{"formula": "M-phase (P21/c) Hf₀.₅Zr₀.₅O₂ (001) film with 6 layers of metal ions and vacuum on both sides", "case": "alternating planes of hafnium and zirconium, uptake of 1 HF per 27 Å² cell on each face", "xc": "HSE06 on r²SCAN+rVV10 geometries", "remark": "not checked against measurements", "surface energy (mean of both faces, relative to the crystal and free HF at 0 K) [J/m2]": 0.14, "energy relative to the bulk monoclinic (P21/c) phase and free HF at 0 K [meV per cation]": 38.2, "energy of the crystal that it was cut from relative to the bulk monoclinic (P21/c) phase [meV per cation]": 0.1, "energy change from the bare film (per HF taken up, negative if favorable) [eV]": -2.329}
{"formula": "a free-standing (011) film of 8 cation layers cut from non-polar orthorhombic (Pbcn) HfO2", "case": "indexed on a 4.9 × 5.7 × 5.2 Å cell, bare", "xc": "one-shot HSE06 on r²SCAN+rVV10 orbitals and geometries", "remark": "not checked against measurements", "surface energy (mean of both faces) [J/m2]": 1.71, "energy relative to the bulk monoclinic (P21/c) phase [meV per cation]": 571.1, "energy of the crystal that it was cut from relative to the bulk monoclinic (P21/c) phase [meV per cation]": 65.4}
{"formula": "unsupported (111) nanosheet comprising 6 cationic layers of orthorhombic Pca21-ZrO₂", "case": "polar c axis, 1×2 supercell, 2 OH⁻ adsorbed on the positive surface and as many H⁺ on the negative surface per 92 Å² cell", "xc": "r²SCAN on r²SCAN+rVV10 geometries", "remark": "not checked against measurements", "surface energy (mean of both faces, relative to the crystal and free H2O at 0 K) [J/m2]": 0.96, "energy relative to the bulk monoclinic (P21/c) phase and free H2O at 0 K [meV per cation]": 279.2, "energy of the crystal that it was cut from relative to the bulk monoclinic (P21/c) phase [meV per cation]": 50.0, "energy change from the bare film (per pair of charges put on the faces, taking up H2O, negative if favorable) [eV]": -2.353}